First-principles data

Crystal	Space group	Theory	Average of the 12 shortest interatomic distances from the Fe site [Å]
Co2Fe3	C2/c	r2SCAN	2.408